Simulation summary

Y2GaN3 (I4/mmm) was studied in PBEsol (remark: doubtful), where its ⟨ε_∞⟩ equals 11.92 and its static refractive index n(0) averaged over directions equals 3.453.